compound & space group & experimental value & method & remark & ΔH$_f$ [eV/atom] \\
\hline
LiTlTiF6 & P312 & - & GGA-PBEsol & - & -3.0 \\
beryllium copper tin telluride BeCu$_2$SnTe$_4$ & No. 82 & - & HSE & - & -0.3 \\
lanthanum palladium antimonide LaPd$_2$Sb & No. 166 & - & GGA-PBEsol & - & -0.9 \\
Au2PdSn & R3m & - & r²SCAN & - & -0.1 \\
wurtzite LaN & - & LaN (cubic, Fm-3m): formation enthalpy -299.2 kJ/mol (298 K) & optB88-vdW & - & -1.5 \\
ordered GaTe$_{0.5}$Se$_{0.5}$ & No. 166 & - & r²SCAN & - & -0.3 \\
TaNb2Au6Pb3 & Cmmm & - & PET-OMAD-S (machine-learned potential) & - & 0.0 \\
BaCaNi$_2$Ru$_2$Ge$_4$ & No. 21 & - & r²SCAN & - & -0.5 \\
monoclinic NbTe$_{4}$W & Cm, no. 8 & - & rVV10 & - & -0.2 \\
K$_3$HCl$_2$ & No. 164 & - & GGA-PBEsol & - & -1.4 \\
orthorhombic NbRu$_{2}$Ta$_{2}$W & Cmmm, no. 65 & - & HSE & - & -0.4 \\
CuIn$_2$ intermetallic & No. 129 & - & HSE & doubtful: it includes the strain energy of another functional's geometry & 0.0 \\
HfGeS$_2$ & No. 166 & - & r2SCAN+SOC & - & -1.0 \\
SrCa$_3$Pt$_4$Ga$_2$ intermetallic & No. 5 & - & MACE-MPA-0 (machine-learned potential) & - & -0.9 \\
SrCa$_3$Sb$_4$N$_4$ & No. 8 & - & GGA-PBEsol & - & -0.6 \\
Cd$_6$S$_5$Se & No. 12 & - & PET-MAD-S 1.6 (machine-learned potential) & - & -0.7 \\
zirconium vanadium gallium nitride ZrV$_2$GaN & No. 63 & - & r2SCAN+D3(BJ)-ATM & - & -0.8 \\
CuAu-ordered CuInTe$_2$ & No. 115 & CuInTe2 (I-42d): formation enthalpy -107.1 kJ/mol & PET-MAD-S 1.6 (machine-learned potential) & - & -0.4 \\
CaCd2ZnTe4 & I-4 & - & MS-B86bl & - & -0.7 \\
GaAl$_4$N$_3$As$_2$ & No. 160 & - & HSE & - & -0.7 \\
Cr2Tl & I4/mmm & - & PET-OMat-S (machine-learned potential) & - & 0.6 \\
Mo4InC2As & P-6m2 & - & GGA-PBEsol & - & -0.1 \\
Na$_3$Sc$_2$AlSb$_3$H$_3$ & No. 146 & - & r2SCAN+SOC & - & -0.5 \\
SrCaZn & P4/nmm & - & MS1 & doubtful: it includes the strain energy of another functional's geometry & -0.1 \\
zirconium tungsten carbide ZrW$_2$C & No. 194 & - & optB88-vdW & doubtful: it includes the strain energy of another functional's geometry & 0.0 \\
SrCaN4 & C2 & - & HSE & - & -0.3 \\
lanthanum scandium niobium oxide LaScNb$_2$O$_8$ & No. 82 & - & SevenNet-0+D3(BJ) (machine-learned potential) & - & -3.1 \\
Hg$_4$SSe$_2$Te & No. 115 & - & r²SCAN & - & -0.2 \\
LaTiNi2Ge2 & P-3m1 & - & r²SCAN & - & -0.8 \\
CuAg$_2$In intermetallic & No. 139 & - & optB86b-vdW & - & 0.0 \\
tantalum niobium titanium nitride Ta$_2$NbTiN$_4$ & No. 25 & - & PET-OMat-S (machine-learned potential) & - & -1.3 \\
MgY2B6 & P6/mmm & - & r2SCAN+SOC & - & -0.5 \\